compound & symmetry & system & method & result & observed \\
\hline
BeCr2O4 & Pnma & - & r2SCAN+U & largest atom-resolved magnetic moment 2.46 μ_B; spontaneous magnetization 0.00 T; E(lowest non-FM order) − E(FM) -13 meV per magnetic atom & ordered moment = 1.55 μB (for Cr, 4.2 K, Cr I site) \\
ZnAlSbTe & R3m & wavelength: 248 & HSE06 with independent particles, at long wavelengths & long-wavelength refractive index (HSE06-IPA) 2.86; HSE06 independent-particle birefringence in the long-wavelength limit 0.020 & - \\